First-principles data

amorphous-phase Ga$_{2}$O$_{3}$, reaction Ga-O + H2S → Ga-SH + H-O of one molecule with one Ga-O bond, TS, one representative scissile bond (originally 2.01 Å), attacked Ga centre bound to 6 O, leaving-group O bound to 3 Ga at 107° and 131° to the scissile bond by r²SCAN+rVV10 (remark: a learned potential made the glass; other bonds change too) → Bader charge on the attacked Ga atom 1.93 e, Bader charge of the leaving oxygen -1.26 e, net Bader charge on the reacting molecule's S -0.23 e, net atomic charge of the transferred H from Bader analysis 0.19 e